DFT results

Formula, Space group, Case, Method, Remark, Result
BaY2Si3O10, P21/m, -, r2SCAN, -, r2SCAN high-frequency relative permittivity 3.05
BCl3 at T = 100 °C, -, -, B3LYP-D3(BJ), -, reaction energy on the oxide surface -0.72 eV
PbHf3Si4O16, #115, -, G0W0@r2SCAN, -, calculated E_g^G₀W₀ 4.23 eV
"SiC: 4H-SiC with 1 N and 1 H added, structure 77da3e", -, -, our DFT code (PBEsol), -, energy referenced to the starting point -0.27 eV
platinum thorium nitride PtTh2N2, #164, -, r2SCAN, -, ρ 11.60 g cm⁻³; energy above the convex hull of competing phases 37 meV per atom; cohesive energy per atom 7.08 eV atom⁻¹
HfCu2Si2, Immm, -, r2SCAN, -, cell volume per atom 14 Å3/atom
NdNi4In intermetallic, #216, interstitial H atom, r2SCAN, 4f moments left out, binding energy of an extra hydrogen atom to the host lattice 0.38 eV; relaxation volume Ω_rel of an interstitial hydrogen atom 4.4 Å^3; change in total magnetic moment of the cell on adding one H atom 0.00 μB
ruthenium rhodium germanide RuRh2Ge2, #156, -, r2SCAN, -, formation energy per atom -0.3 eV atom⁻¹
"mercury-doped AlSb with a dopant concentration of 10^20.4 cm⁻³, grown at 900 °C and anion share 0.95", -, -, VASP (PBEsol), "in holes, at the solubility limit", base-10 logarithm of the doping limit per cm³ 20.03
gallium aluminum oxide GaAlO3, #33, -, r2SCAN, -, ρ 5.01 g cm⁻³; energy above the convex hull of competing phases 32 meV per atom
MgHg, Pm-3m, (221) surface, r2SCAN, -, workfunction 3.9 eV
cesium gold indium sulfide CsAu4InS4, #137, (201)-oriented surface, r2SCAN+rVV10, -, surface energy per unit area 0.5 J m-2
ZrAs2O7, P21, -, DD-r2SCANH with spin-orbit coupling, -, calculated electronic band gap 8.2 eV
sodium terbium chloride Na3TbCl6, #148, -, r2SCAN, 4f moments left out, magnetic moment per atom 0.0 μB/atom
"CuGaS2 with Be impurities at 10^16.5 cm⁻³, obtained under growth conditions of T = 925 °C, anion share 1 and Cu share 1", -, -, our DFT code (r2SCAN), -, acceptor energy level 0.0851 eV; dopant chemical potential relative to saturation -1.15 eV
Pb3Sn intermetallic, #221, -, r2SCAN+rVV10, -, cell volume per atom 30 Å3/atom
YCoGe3, I4mm, -, r2SCAN, -, magnetic moment per atom 0.0 μB/atom
Tl2SrXeS2, R-3m, S vacancy, "the study of a defect (r2SCAN+rVV10, against HSE06's band edges)", -, "energy of formation of the defect with the Fermi energy at the gap centre, in the growth limit that favours it 2.34 eV"
platinum thorium sulfide Pt3ThS4, #223, -, r2SCAN+rVV10, -, formation energy per atom -1.0 eV atom⁻¹
"Si: silicon with 3 N added and 1 Si removed, in charge state +1, structure 7645f5", -, -, our DFT code (PBEsol), -, energy referenced to the starting point -0.46 eV
BiSF, #87, -, r2SCAN, -, magnetic moment per atom 0.0 μB/atom
Ca3La8N9H2(10-3), #12, -, r2SCAN+rVV10, -, workfunction 2.1 eV
Mg2Zn5Ge4TeO18, #143, -, PBEsol, -, calculated electronic band gap 2.1 eV
barium cadmium oxide BaCdO2, #62, (102)-oriented surface, r2SCAN+rVV10, -, surface energy per unit area 1.0 J m-2